First-principles data

* FeCl2 (space group #12), constrained to the MnCl2 lattice: r²SCAN calculated bandgap 0.00 eV
* ZrCuSi2 (space group #129), -3% isotropic strain within the (001) plane: GGA-PBE (remark: without LO-TO splitting) highest phonon wavenumber at q = 0 (without LO–TO splitting) 368 cm^-1